{"compound": "[LaF4(H2O)3]⁻ in aqueous solution", "system": "pent. bipyramidal, mult. = 1", "method": "ωB97M-V/SMD//B3LYP-D4 with 12 explicit outer waters", "net IAO charge on the outer-sphere waters [e]": -0.38}